SrMg2Au2Sn2 [R-3m] by hybrid DFT (HSE06) -> volume 24 Å³/atom
CdSiO3 [P21/c], -1% uniaxial strain along [010] by DFT (r2SCAN) -> mean electron mass 0.39 m_e
Ti2CoAl2 [R3m] by SevenNet-0 (machine-learned potential) -> lowest optical phonon at the zone centre (negative if imaginary) 57.41 cm⁻¹
C2H2BClF3N [P-1], external pressure of 1.5 GPa by r2SCAN+D3(BJ) -> lattice constant a 7.198 Å, lattice constant b 7.201 Å, lattice constant c 8.889 Å, density 2.135 g/cm³, mean distance to the nearest neighbour 1.282 Å, shortest distance from N to its first shell of neighbours 1.141 Å
MgSiN2 [P-6m2] by DFT (LDA) -> density of states within about 0.2 eV of the Fermi level 0.562 states/eV per atom, mean Fermi velocity 2.174 10⁵ m/s
Hf2PtNiGe2 [R3m] by DFT-PBEsol -> energy of formation -0.9 eV/atom
RbKZnS [F-43m] by DFT (r2SCAN) -> elastic constant C44 11.18 GPa, Poisson's ratio (Hill average) 0.292, longitudinal speed of sound in a polycrystal 3.250 km/s, transverse speed of sound in a polycrystal 1.761 km/s, elastic Debye temperature 187.8 K
MgZnHfO4 [Imma] by MACE-MPA-0 (machine-learned potential) -> shear modulus (Hill average) 68.15 GPa, Young's modulus (Hill average) 176.3 GPa, Poisson's ratio (Hill average) 0.294, longitudinal speed of sound in a polycrystal 5.947 km/s, transverse speed of sound in a polycrystal 3.214 km/s, elastic Debye temperature 467.2 K
Ti3Al7 [C2/m] by SG4 -> density of states within about 0.2 eV of the Fermi level 0.480 states/eV per atom
C32H34N2O2S2 [P-1], at 3 GPa by HSE06+D3(BJ) (remark: doubtful: the cell isn't fully relaxed) -> calculated band gap 1.3 eV
Pd7In [I4/mmm], at 7.5 GPa by DFT-PBEsol -> volume 15 Å³/atom
Mg3Hg2Se5 [I-4m2], +1.5% biaxial strain in the (001) plane by DFT-PBEsol -> hole mass (harmonic mean over directions) 0.277 m_e, energy relative to the unstrained cell 1.397 meV/atom, mean in-plane stress, positive in tension 0.546 GPa
CsK3Cl8F4 [I4/mmm] by CAM-B3LYP -> calculated band gap 7.4 eV
WPt4 [I4/m] by DFT-PBEsol -> volume 15 Å³/atom
Ti6C3S2 [C2/m], under biaxial strain of +1% in the (100) plane by hybrid DFT (HSE06) -> calculated band gap 0.0 eV
GdSn [Pm-3m] by hybrid DFT (HSE06) -> net moment 3.8 μB/atom
CsRbLi2Te2 [P4mm] by DFT-PBEsol -> static permittivity 9
SiTe [C2] by DFT (LDA) -> calculated smallest direct gap 0.356 eV
Pd2SbTe3 [P-3m1] by PET-OMat-S (machine-learned potential) -> shear modulus (Hill average) 22.47 GPa, Young's modulus (Hill average) 59.11 GPa, elastic constant C11 89.21 GPa, elastic constant C12 39.66 GPa, elastic constant C13 39.63 GPa, elastic constant C33 68.42 GPa
C16H12O2S9 [P-1] by MACE-MPA-0+D3(BJ) (machine-learned potential) -> energy of formation -0.1 eV/atom
TiCu2Al [P4/mmm] by DFT-PBEsol -> density of states within about 0.2 eV of the Fermi level 0.646 states/eV per atom, mean Fermi velocity 4.632 10⁵ m/s, spin polarisation near the Fermi level 2.77 %, shear modulus (Hill average) 65.96 GPa, Young's modulus (Hill average) 170.6 GPa, elastic constant C11 183.5 GPa
Cu5Ge [C2/m] by DFT (r2SCAN) -> volume 12 Å³/atom
CaCu2Se2 [P-3m1] by SCAN -> mean electron mass 0.14 m_e
CoZr4N5 [I4/m], ferromagnetic (001) sheets with alternating magnetization by hybrid DFT (HSE06) -> density of states within about 0.4 eV of the Fermi level 0.178 states/eV per atom, largest spin moment on one atom 2.150 μB
C32H30O8S2 [P-1] by v2-sregTM -> calculated smallest direct gap 0.774 eV
CrAs2Se6 [R3], on the lattice of CrP2Se6 by sX-LDA -> calculated band gap 0.0 eV
VNi6Si [P4/mmm] by MS0 (remark: doubtful: it includes the strain energy of another functional's geometry) -> energy of formation -0.3 eV/atom
Mg3MnO4 [Pmmm], -1.6% biaxial strain in the (010) plane by DFT-PBEsol -> net moment 0.0 μB/atom
Hf5Os4Co [P4/mmm], under biaxial strain of +3% in the (001) plane by DFT-PBEsol (remark: doubtful) -> density of states within about 0.2 eV of the Fermi level 0.351 states/eV per atom, energy relative to the unstrained cell 40.29 meV/atom
antimony(V) chloride [P2_1/c] by HISS -> mean electron mass 1.15 m_e
MoCr5AlGa [Pmm2], under biaxial strain of -1.2% in the (001) plane by DFT-PBEsol -> density of states within about 0.2 eV of the Fermi level 0.675 states/eV per atom, energy relative to the unstrained cell 5.677 meV/atom, mean in-plane stress, positive in tension -6.129 GPa
C9Cl5N [P-1] by rVV10 -> volume 17 Å³/atom